First-principles data

Si2GeO6 [Ima2, orthorhombic] was studied in r2SCAN meta-GGA, where its average electron effective mass equals 0.53 m0.

TiMoSi(001) [Pnma, orthorhombic] (12.0-Å-thick slab) was studied in r2SCAN meta-GGA, where its nearest-neighbor distance averaged over all atoms equals 2.514 Å, its vertical distance between the film's topmost and bottommost nuclei equals 10.37 Å and its minimum interatomic distance equals 2.459 Å.

Within HSE06 hybrid DFT, Sc3CAs(100) [Cmcm, orthorhombic] (7.1-Å-thick slab) is found to have a N(E) within ~0.2 eV of EF of 0.379 states/eV per atom.

Within r2SCAN meta-GGA, La5GeSe4 [I4/m] is found to have a unit-cell parameter a of 9.733 Å and a c lattice constant of 6.139 Å.